Simulation summary

When cristobalite-type PNO (I2_12_12_1) (uniaxial strain ε = -1.6% along [100]) is calculated with r²SCAN, the static dielectric constant ε0 is 6.0.

We ran SOGGA on CdSiN2 (I-42d) (+1.2% biaxial strain in the (001) plane) and found that its static dielectric constant ε0 is 11.6.

We ran r²SCAN on CdMg3S4 (Pmm2) and found that its static dielectric constant ε0 is 6.8.

When calcium peroxide (Pa-3) is calculated with LDA, the static dielectric constant ε0 is 10.4.

When CdZn5S4Se2 (P3m1) (at 0.5 GPa) is calculated with PBEsol, the static dielectric constant ε0 is 9.5.

When KHI2 (I4/mcm) (+3% biaxial strain in the (001) plane, other dimensions held) is calculated with PBEsol, the static dielectric constant ε0 is 10.5.

When Ca4PCl5 (C2/m) (constrained to the Ca4PBr5 lattice) is calculated with PBEsol, the static dielectric constant ε0 is 9.6.

We ran PBEsol on FrBrCl (C2/m) (under an applied pressure of 4 GPa) and found that its static dielectric constant ε0 is 8.1.